Compound; Symmetry; System; Method; Remark; Harmonic mean of the directional hole effective masses [m0]
orthorhombic W2MoO9; Cmmm; biaxially strained by +2% in the (001) plane, cell otherwise fixed; DFT-PBE; doubtful: the gap is so narrow that the bands may be inverted; 1.961
tetragonal Sr2CaTi2O7; I4mm; -; vdW-DF-cx; -; 1.329
lime (calcia); -; -; DFT-r2SCAN; -; 0.884
bismuth trisulfide; -; 2D sheet; DFT-PBE; doubtful; 1.116